[DFT-r2SCAN] Mg3V2O8 (Cmce), +1% biaxial strain in the (100) plane: strain energy Es = 1.734 meV/atom, mean in-plane stress σ∥ (positive = tensile) = 2.515 GPa